Crystal; Case; Method; Remark; Result
adsorbate-free Ru(0001); "band of the skeletal bend at CH bonded to two C and Ru (mixed with the bend of CH bonded to two C and Ru; the 2nd highest in wavenumber of 4 such; one mode per cell) at the reacting site after the step RuCp2 → C10H9Ru* + H* (RuCp2 dissociates at a C-H bond of a ring), slab model with a cell area of 1.0 nm²"; r2SCAN+rVV10; "such values missed their lab check in r2SCAN+rVV10; the product may have lower forms"; vibrational frequency in the harmonic approximation 804 cm⁻¹
OH-terminated α-cristobalite SiO2(101) with 4.9 single Si-OH groups per nm²; "band of the B-O stretch of O bonded to B and Hf (mixed with the B-O stretch of OH bonded to B and Hf; B-O stretch of O bonded to B and Si; one mode per cell) at the reacting site after the step B-O-H* + HfCl4 → B-O-HfCl3* + HCl (earlier: BCl3 binds at O-H and loses Cl as HCl, then H2O replaces the grafted group's Cl with OH, releasing HCl (twice)), slab model with a cell area of 1.6 nm²"; r2SCAN+rVV10; "such values missed their lab check in r2SCAN+rVV10; the product may have lower forms"; "vibrational frequency in the harmonic approximation 1247 cm⁻¹; ω_harm (D in place of H) 1243 cm⁻¹"
β-Si3N4(0001) with 6.0 NH2/nm² and 6.0 NH/nm²; "band of the skeletal bend at C bonded to O and Ru (mixed with the skeletal bend at Ru bonded to six C and N; 2 modes per cell) at the reacting site after the step Ru(dmbd)(CO)3 → Ru(dmbd)(CO)2* + CO (dmbd = 2,3-dimethylbutadiene), slab model with a cell area of 1.5 nm²"; rev-vdW-DF2; "such values missed their lab check in r2SCAN+rVV10; the product may have lower forms; less sure, as it couples to atoms that were held"; intensity-weighted mean harmonic frequency 462 cm⁻¹
4H-carborundum; complex of the C self-interstitial and a substitutional vanadium impurity at the Si site, 4H polytype, charge +3, Cs symmetry, local vibrational mode: the 3rd highest of 4, mostly of atoms other than the defect's C, in a phonon gap; HSE06 at r2SCAN's lattice; its lab check passed, but had no case like this; vibrational frequency in the harmonic approximation 686 cm⁻¹